DFT results

Nb3VRu4 in P4/mmm, neutral V vacancy, 32-atom cell / DFT-PBEsol / electronic density of states near the Fermi level (within about 0.4 eV): 0.951 states/eV per atom
InAlPSb in P3m1 / hybrid DFT (HSE06) / heat of formation: -0.3 eV per atom
BaZrO₃ in I4/mcm, point defect Ta_Zr, 1 out of 8 / DFT (r2SCAN) / lattice parameter a: 5.925 angstrom / unit cell dimension c: 8.391 angstrom / mean distance between the dopant and its 6 nearest neighbours: 2.021 angstrom / relative change in volume per atom: -0.927 %
NaPrO₂(001) in I4₁/amd, slab thickness = 5.4 Å / r²SCAN+SOC (remark: doubtful: it includes the strain energy of another functional's geometry) / surface energy σ: 0.5 J m-2
CrMnRh₆ in P4/mmm, point defect W_Cr, 1 out of 4 / GAM / electronic density of states near the Fermi level (within about 0.4 eV): 1.093 states/eV per atom / spin polarization ratio near the Fermi energy: 26.69 % / total magnetic moment per cell: 16.7 μ_B / maximum spin magnetic moment on a single atom: 3.614 μ_B
Rh₂Co₅Ni(112̄0) in R3m, slab thickness = 3.8 Å / DFT-PBEsol / net spin moment: 1.4 μ_B/atom
RuIr₅(100) in Cmmm, slab thickness = 5.7 Å / DFT (r2SCAN) / average nearest-neighbor distance: 2.635 angstrom / slab thickness d between the centres of the outermost atoms: 3.684 angstrom / min. internuclear distance: 2.620 angstrom
FeCoHfSi2 in I-4m2, (100) surface, 7.5 Å film / BLYP / electronic density of states near the Fermi level (within about 0.2 eV): 0.782 states/eV per atom
Ca₂BN₂F(001) in Pnma, slab thickness = 9.9 Å / HISS (remark: doubtful: it includes the strain energy of another functional's geometry) / surface energy σ: 0.8 J m-2
Sc4Rh7Ge6 in Im-3m, Nb substituting for Sc, 1 in 8 / r²SCAN-L (remark: doubtful: it includes the strain energy of another functional's geometry) / ΔE_sub: 1.9 eV
PdS(101) in P4₂/mmc, slab thickness = 12.1 Å / HISS / VBM depth below vacuum: 6.5 eV
Sc₂Te, (100)-oriented film, approximately 8 Å thick, with Al on the outermost Sc sites / DFT-PBEsol / electronic density of states near the Fermi level (within about 0.2 eV): 1.145 states/eV per atom
Sr₃Ir₄Sn₄ in I4̄2m, neutral point defect Sn_Sr, periodic cell with 33 atoms / HISS / electronic density of states near the Fermi level (within about 0.4 eV): 0.382 states/eV per atom
CeOsSi3 in I4mm, (100) surface, 12.5 Å film / r²SCAN+rVV10 (remark: doubtful: it includes the strain energy of another functional's geometry) / surface energy σ: 1.8 J m-2
SrCaCdP₂ in Cmc2₁ / DFT-PBEsol (remark: doubtful) / total (electronic + ionic) dielectric constant: 18
Sr₅Sn₃ in Fmmm, neutral point defect v_Sr (5-fold site), periodic cell with 32 atoms / BEEF-vdW / calculated HOMO-LUMO energy gap ΔE_HL: 0.000 eV